First-principles data

ωB97X-D3(BJ) run on gaseous HfO2⁻, doublet, anion of: hafnium dioxide finished: mode 1 harmonic frequency (3 modes sorted low to high) = 258 cm⁻¹, mode 2 harmonic frequency (3 modes sorted low to high) = 785 cm⁻¹, mode 3 harmonic frequency (3 modes sorted low to high) = 874 cm⁻¹
scalar-relativistic r2SCAN run on isolated system of one neutral neon atom and one neutral phosphorus atom, most stable electronic state found, E = 0 for the dissociated atoms (remark: not checked against measurements) finished: energy relative to the separated atoms at R = 0.8 Å = 87.01 eV, energy relative to the separated atoms at R = 0.9 Å = 51.91 eV, energy relative to the separated atoms at R = 1 Å = 32.01 eV, energy relative to the separated atoms at R = 1.1 Å = 20.46 eV, energy relative to the separated atoms at R = 1.2 Å = 13.60 eV, energy relative to the separated atoms at R = 1.3 Å = 9.416 eV
LC-ωPBE run on •Si≡N3 defect near the Si₃N₄/GaN(11̄00) interface, 5.0 Å into the amorphous Si3N4 from interface 2, total charge 0, reaction: Si• + H2 → Si-H + H (remark: one path at one site in one model; the bonds that change differ from those named; the released atom ends up bonded, not free; an end point may not be fully relaxed; not checked against measurements) finished: forward activation energy = 0.44 eV
ωB97X-D3(BJ) run on gas-phase conversion of In(CH₃)₃ to In(CH₃)₂Cl via protonolysis by HCl with release of CH₄ finished: ΔS‡ (298 K, 1 bar, singlet path, vs. separated reactants) = -145.6 J/(mol K), zero-point energy correction to the activation enthalpy from separated reactants (singlet pathway) = 1.9 kJ mol⁻¹
r2SCAN+rVV10 run on α-cristobalite SiO2(101) with 4.9 single silanols per nm², surface O atom (bonded to Si, and to Zr of the adsorbate; 0.4 Å below the adsorbate-free surface's top heavy atom) beside the adsorbed product of the step O-H* + Zr(NMe2)4 → O-Zr(NMe2)3* + HNMe2, coverage 0.61 per nm² (remark: the product may have lower forms) finished: length of the O–Si bond = 1.59 angstrom, substrate–adsorbate bond distance d(O–Zr) = 2.01 angstrom
ωB97M-V//r2SCAN+rVV10 run on amorphous TiO₂ with 4.1 OH per 100 Å² of surface, reaction Ru(tmm)(CO)3 → Ru(tmm)(CO)2* + CO (Ru(tmm)(CO)3 = tricarbonyl(trimethylenemethane)ruthenium) at a full inhibitor layer of acetylacetone (enol) (bound by Hacac + OH* → C5H7O2* + H2O; 2.0 per nm²), surface cell area 1.46 nm² (remark: not checked against measurements; one patch of a glass that a learned potential made) finished: reaction energy to the adsorbed products, relative to the separated reactants = 0.20 eV, reaction energy between isolated reactants and isolated products = 0.45 eV
PBE0-D3(BJ)//ωB97X-D3(BJ) run on gaseous MoHCl3, name: trichlorohydridomolybdenum (remark: the singlet is spin-contaminated, so the true gap is probably about twice this) finished: E_el(S = 0) − E_el(S = 1) = 0.38 eV
PBEsol run on AlB2-type YB₂ finished: a = 3.272 angstrom, c-axis lattice parameter = 3.827 angstrom [measured: a = 3.298 Å (AlB2 type)]
PBEsol run on defect-pyrochlore SrZrO3, stress-free (remark: not checked against measurements; the defect-pyrochlore cell's phonons weren't tested) finished: energy above the perovskite phase = 1475.3 meV per formula unit
RPBE//r2SCAN+rVV10 run on Br-adsorbed Ru(0001) (θ = 15.9 Br/nm², initially adsorbate-free surface), reaction HBr(g) → Br(surface) + 1/2 H2(g), 0.76 nm² supercell (remark: r2SCAN+rVV10 missed its lab check; a rebuilt layer, which a real surface needn't reach) finished: mean ΔE_rxn from zero up to this coverage = -0.13 eV
rev-vdW-DF2 run on dissociation of adsorbed C₂H₂ into 2 adsorbed CH on the Al/Ni-terminated NiAl(110) surface (remark: this method missed its lab check) finished: reaction barrier measured from the adsorbed reactant = 1.49 eV, energy of the activated complex relative to the reactant in the gas phase = -0.66 eV
optB86b-vdW run on a 3-layer stack of MoSe2 in AbA CaC AcA stacking, sites lettered from the bottom, anions in capitals (remark: not checked against measurements) finished: valence band edge referenced to the upper vacuum level = -5.227 eV, conduction band edge E_c relative to the vacuum level on the upper side = -4.198 eV
RPBE//rev-vdW-DF2 run on OH-covered Al-terminated γ-TiAl(110), supercell area of 1.37 nm² (remark: not checked against measurements) finished: mean reaction energy per adsorbate for forming the adlayer from H₂O(g) and H₂(g), at 0.7 nm⁻² = -0.87 eV, mean reaction energy per adsorbate for forming the adlayer from H₂O(g) and H₂(g), at 2.2 nm⁻² = -0.98 eV, mean reaction energy per adsorbate for forming the adlayer from H₂O(g) and H₂(g), at 8.8 nm⁻² = -1.02 eV, mean reaction energy per adsorbate for forming the adlayer from H₂O(g) and H₂(g), at 11.0 nm⁻² = -1.02 eV, mean reaction energy per adsorbate for forming the adlayer from H₂O(g) and H₂(g), at 13.1 nm⁻² = -0.98 eV
r2SCAN+rVV10 run on tetragonal (P42/nmc) ZrO2 with Y on 3.12% of the cation sites, Sc on 3.12% of the cation sites and compensating vacancies on 1.56% of the O sites, stress-free, one quasi-random Zr30YScO63 cell (remark: this method missed its lab check) finished: mean strain-clamped static permittivity, electronic plus ionic = 43.9, lowest principal static κ at fixed strain = 19.7, intermediate principal static κ at fixed strain = 53.3, largest principal static dielectric constant at fixed strain = 58.6
DD-r2SCAN run on monoclinic ZrO₂, Os dopant on a Zr site (Os_{Zr}), lowest formation energy configuration for each q (remark: not checked against measurements) finished: relaxation volume (charge state -1, electron reservoir at the VBM) = 1.5 Å³, relaxation volume of the defect with charge -1, electron chemical potential at the CBM = 1.2 Å³
PBEsol run on the 180° domain wall on (010) in polar orthorhombic (Pca21) HfO2, with the tetragonal pattern kept and the polar layers shifted by half a cell, at -1% biaxial strain across the polar axis (remark: not checked against measurements) finished: domain wall formation energy per unit area = 396.2 mJ/m², areal energy barrier for the whole domain wall to move by one step, oxygen not leaving its cation tetrahedron = 126.3 mJ/m², polarization change across the domain wall, O staying in its cation tetrahedron = 114.8 μC/cm2
HSE06 run on β-Si3N4 (P63/m), Zn on Si's site, in its lowest form at each charge (remark: the supercell may bias an open shell's anisotropy; not checked against measurements) finished: (0/-1) charge transition level above the VBM at -1.5% hydrostatic volume change = 0.657 eV, (0/-1) charge transition level above the VBM at +1.5% hydrostatic volume change = 0.665 eV, (0/-1) charge transition level above the VBM at -2% biaxial strain in the (001) plane = 0.657 eV, (0/-1) charge transition level above the VBM at +2% biaxial strain in the (001) plane = 0.659 eV, ε(0/-1) − E_VBM for the lowest-energy orientation under [100] uniaxial stress at -1% strain = 0.667 eV, ε(0/-1) − E_VBM for the lowest-energy orientation under [100] uniaxial stress at +1% strain = 0.692 eV
r2SCAN+rVV10 run on threefold-coordinated Si atom bonded to two Si and one O, close to the HfO₂/Si(001) interface, 0.4 Å into the Si from interface 1, the upper (001) face of Si against HfO2, total charge 0, reaction: Si• + HF → Si-F + H (remark: one path at one site in one model; the released atom ends up bonded, not free; an end point may not be fully relaxed; more than one step, with one saddle converged; not checked against measurements) finished: energy at the top of the minimum-energy path relative to the unreacted neutral dangling bond and isolated HF = 0.00 eV
r²SCAN run on amorphous In-Ga oxide (In:Ga = 1:1), O atom (bonded to 3 In and 1 Ga; 3.37 Å from the defect) at interstitial H (charge +1; as a hydroxyl; nearest metals Ga at 2.4 Å, In at 2.7 Å, Ga at 2.8 Å, In at 2.9 Å and In at 3.1 Å) (remark: such values missed their lab check; a learned potential made the glass; includes a lasting rearrangement of the glass) finished: ¹⁷O quadrupolar coupling constant C_Q = 1.79 MHz, EFG asymmetry parameter η = 0.36
r²SCAN run on (Ca, Si)-codoped w-AlN with Ca on 16.7% and Si on 16.7% of cation sites, film orientation (0001), +2% biaxial strain, Al₃₂Ca₈Si₈N₄₈ simulation cell, one quasi-random structure (remark: the same calculation in HSE06 missed its lab check) finished: calculated band gap (counting any defect levels) = 2.74 eV
ωB97M-V//ωB97X-D3(BJ) run on gaseous Ru(CNMe), name: (methyl isocyanide)ruthenium finished: E(cation//cation) − E(cation//neutral) = -0.26 eV
DD-RSH-CAM run on rutile GeO₂ (P4₂/mnm, no. 136), interstitial Ru atom (Ruᵢ) (remark: a lower state may be missing; this method missed its lab check on levels) finished: PL FWHM (300 K, electron capture, initial charge +3) = 0.68 eV
HSE06 on r2SCAN+rVV10 geometries run on wurtzite AlN with B on 8.33% of the cation sites, (0001) film at +1% biaxial strain, one quasi-random Al44B4N48 cell (remark: this method missed its lab check) finished: calculated band gap (counting any defect levels) = 5.49 eV
HISS + transition-state theory with a kT/h prefactor run on O vacancy near the interface of La-doped HfO2/SiO2 on Si(001), 1.8 Å into the amorphous HfO2 from interface 2, the first interface of SiO2 with HfO2, total charge +1, reaction: H in the O vacancy → the vacancy + H on a nearby anion (remark: one path at one site in one model; the products have a lower arrangement; not checked against measurements) finished: log10 of the ZPE-corrected reverse rate constant in s⁻¹ at 125 °C = 4.6, log10 of the ZPE-corrected reverse rate constant in s⁻¹ at 400 °C = 8.3
LAK on r2SCAN geometries run on a-InGaZnO₄ at a low density of 5.53 g/cm³, O atom (bonded to 1 Ga and 2 Zn; 2.64 Å from the defect) at an O vacancy holding one H (charge -1; as H on metal; the missing O was bonded to 1 In and 2 Ga; nearest metals Ga at 1.6 Å, In at 2.1 Å, Ga at 2.5 Å, Zn at 3.4 Å and In at 3.5 Å) (remark: such values missed their lab check; a learned potential made the glass; metals trap two of the electrons, and in HSE06 such forms are almost never as stable as charge +1; includes a lasting rearrangement of the glass) finished: ¹⁷O quadrupolar coupling constant C_Q = 5.03 MHz
r²SCAN run on amorphous InGaZnO_x (In/Ga/Zn molar ratio 1/1/2), 11 O atoms (those within 4 Å of the defect) at an O vacancy (charge 0; the missing O was bonded to 1 In and 2 Ga; nearest metals Ga at 1.5 Å, Ga at 1.6 Å, In at 2.3 Å, Zn at 3.1 Å and Ga at 3.4 Å) (remark: not checked against measurements; a learned potential made the glass) finished: mean initial-state chemical shift in O 1s binding energy with respect to the same sites in the defect-free host = 0.05 eV
HSE06 on r2SCAN+rVV10 geometries run on polar orthorhombic (Pca21) ZrO2 with Y on 6.25% of the cation sites and compensating vacancies on 1.56% of the O sites, (111) film at +1% biaxial strain, one quasi-random Zr30Y2O63 cell, lowest unconstrained path found for polarization reversal in 32 formula units finished: calculated band gap (at the transition state) = 5.16 eV
PBEsol + Boltzmann transport with a constant mean free path run on CsCl-type IrAl, r2SCAN-relaxed structure (remark: the same calculation in r2SCAN missed its lab check; the mean Hall coefficient's sign depends on the scattering that is assumed) finished: low-field Hall coefficient R_0 at T = 295 K = -3.25 ×10⁻¹⁰ m³/C
HSE06 run on HfSiO4 (I41/amd), N on O's site, charge +3, spin 1, about C1 symmetry, nucleus: Hf with 8 O at 2.00 to 2.68 Å, 3.66 Å from the atom with the most spin (remark: this charge is never the stable one; a lower, rearranged state exists; the isotropic part lacks core polarization) finished: ¹⁷⁷Hf A-tensor eigenvalue of smallest magnitude = 1.08 MHz, hafnium-177 hyperfine interaction tensor eigenvalue with the middle absolute value = 1.19 MHz, largest-magnitude principal value of the ¹⁷⁷Hf hyperfine tensor = 2.53 MHz
HSEsol run on rutile SnO₂, Cu dopant on a Sn site (Cu_{Sn}), lowest formation energy configuration for each q (remark: the spin is unsure; not checked against measurements) finished: (+/0) donor level above the valence band = 0.30 eV, pressure coefficient of the (+1/0) charge transition level with respect to the valence band edge = -11 meV/GPa, linear pressure coefficient of E_CBM − ε(+1/0) = 64 meV/GPa
r2SCAN with half a core hole run on amorphous InGaZnO_x (In/Ga/Zn molar ratio 5/1/3), O atom (neighbours Zn at 1.84 Å (which has 3 O), Zn at 2.01 Å (5 O), In at 2.18 Å (6 O), In at 2.22 Å (6 O); 3.13 Å from the defect) at an O vacancy (charge +2; the missing O was bonded to 1 Ga and 2 Zn; nearest metals Zn at 2.4 Å, Zn at 2.5 Å, Ga at 2.7 Å, In at 2.9 Å and Ga at 3.4 Å) (remark: such values missed their lab check; a learned potential made the glass) finished: shift in the O K-edge absorption threshold with respect to the same atom without the defect = -0.81 eV, centre-of-gravity shift of the O K-edge absorption spectrum with respect to the same atom in the defect-free cell = 0.03 eV
r2SCAN+rVV10 on rescaled rev-vdW-DF2 geometries run on interstitial nitrogen just below the silicon-terminated (112) surface of tetragonal WSi₂, energetically most favourable site up to 2.15 Å into the slab, at 1.2 N atoms per square nanometre (remark: the same calculation in rev-vdW-DF2 missed its lab check on pure metals) finished: N absorption energy E_abs referenced to gas-phase NH₃ − 3/2 H₂ (negative values are exothermic) = 2.18 eV, energy relative to adsorbed N = 2.24 eV